Compound	Space group	Case	Method	Remark	Result
Li2MoS4	Fd-3m	-	r2SCAN	-	hole mass (harmonic mean over directions) 0.633 m_e
C9H9ClN2O2	P-1	+1.6% isotropic strain within the (001) plane	r²SCAN+D3(BJ)-ATM	-	hole mass (harmonic mean over directions) 2.738 m_e; energy relative to the unstrained cell 0.234 meV/atom; mean in-plane stress, positive in tension 0.224 GPa
In7GaSe4S4	P3m1	at 0.5 GPa	r²SCAN+D3(BJ)	-	hole mass (harmonic mean over directions) 0.311 m_e
C18H10Cl2O2S2	P-1	at a pressure of 3 GPa	rVV10	doubtful	hole mass (harmonic mean over directions) 3.012 m_e
MgCd4SeTe4	R3m	-	PBEsol	-	hole mass (harmonic mean over directions) 0.190 m_e
InAl3B2N6	P3m1	at a pressure of 10 GPa	optB88-vdW	-	hole mass (harmonic mean over directions) 0.987 m_e
C8H18N2Te4	C2/m	-	optB88-vdW	-	hole mass (harmonic mean over directions) 1.217 m_e
BaSr3Zr4O12	P-42m	-	PBEsol	doubtful	hole mass (harmonic mean over directions) 3.593 m_e
InAlPAs	Pmm2	-	PBEsol	-	hole mass (harmonic mean over directions) 0.180 m_e
Sb4TeSe3I4	P3m1	-	r²SCAN+D3(BJ)	-	hole mass (harmonic mean over directions) 0.587 m_e
SrSbS4	P-1	-1.5% isotropic strain within the (001) plane	PBEsol	-	hole mass (harmonic mean over directions) 0.911 m_e; energy relative to the unstrained cell 1.972 meV/atom; mean in-plane stress, positive in tension -0.817 GPa
ZrSnPt2S8	C2/m	lattice parameters set to TiSnPt2S8 values	PBEsol	-	hole mass (harmonic mean over directions) 0.679 m_e
CH3F2NOS	P-1	at a pressure of 1 GPa	rVV10	doubtful: two programs disagree under rVV10	hole mass (harmonic mean over directions) 4.991 m_e
WMo3S6Se2	Imm2	shear strain of +1.8% between the [001] and [100] directions	rev-vdW-DF2	-	hole mass (harmonic mean over directions) 0.816 m_e; energy relative to the unstrained cell 1.534 meV/atom; shear stress 1.475 GPa
Na2SeO4	Cmcm	-1.5% uniaxial strain along [010]	r2SCAN	-	hole mass (harmonic mean over directions) 3.177 m_e; energy relative to the unstrained cell 0.761 meV/atom; uniaxial stress, positive in tension -0.995 GPa
Na2Ta2Se3S	P3m1	+1% isotropic strain within the (0001) plane	PBEsol	-	hole mass (harmonic mean over directions) 0.693 m_e; energy relative to the unstrained cell 1.887 meV/atom; mean in-plane stress, positive in tension 1.685 GPa
Ba2LaTaO6	R-3	+1.5% uniaxial strain along [1-100]	PBEsol	doubtful	hole mass (harmonic mean over directions) 1.445 m_e
K2MnBr4	I4/mmm	-	r2SCAN	not the ground state	hole mass (harmonic mean over directions) 0.513 m_e; shear modulus (Hill average) 8.69 GPa; Young's modulus (Hill average) 22.82 GPa; elastic constant C11 37.77 GPa; elastic constant C12 8.95 GPa; elastic constant C13 13.10 GPa
Zr5SnN8	F-43m	-	GLLB-SC	-	hole mass (harmonic mean over directions) 0.748 m_e
CSe2	P42/mnm	-	mTASK	doubtful	hole mass (harmonic mean over directions) 1.303 m_e
BeCdZn2TeSe3	Pm	-	r2SCAN	-	hole mass (harmonic mean over directions) 0.374 m_e
AgP2BiSe6	-	two-dimensional structure	revTPSS	-	hole mass (harmonic mean over directions) 0.954 m_e
Cs2AgRhCl6	Fm-3m	-	SCAN	-	hole mass (harmonic mean over directions) 3.327 m_e
Pb3Cd2Se5	R-3m	-1% uniaxial deformation along [11-20]	r2SCAN	-	hole mass (harmonic mean over directions) 0.295 m_e; energy relative to the unstrained cell 0.553 meV/atom; uniaxial stress, positive in tension -0.611 GPa
CS2	Pbcn	-	LDA	-	hole mass (harmonic mean over directions) 0.839 m_e
La4SeS3O4	Cm	at 6 GPa	PBEsol+D3	doubtful	hole mass (harmonic mean over directions) 0.868 m_e
aluminium sulfide	I41md	lattice parameters set to Al2Se3 values	mBJ+SOC	doubtful	hole mass (harmonic mean over directions) 4.199 m_e
Ag2MgC2O6	R-3	lattice parameters set to Na2MgC2O6 values	rSCAN	doubtful	hole mass (harmonic mean over directions) 3.288 m_e
C2N2S	Pbca	+3% biaxial strain in the (100) plane	r²SCAN+D3(BJ)-ATM	-	hole mass (harmonic mean over directions) 5.164 m_e; energy relative to the unstrained cell 1.862 meV/atom; mean in-plane stress, positive in tension 0.540 GPa
C8H8BrNSe2	P21	-	LDA	doubtful	hole mass (harmonic mean over directions) 4.360 m_e
Ta3V3N10	Amm2	-0.5% biaxial strain in the (001) plane	TM	-	hole mass (harmonic mean over directions) 0.400 m_e
Cs2H2SSe	P-1	-	HSE06	doubtful	hole mass (harmonic mean over directions) 1.173 m_e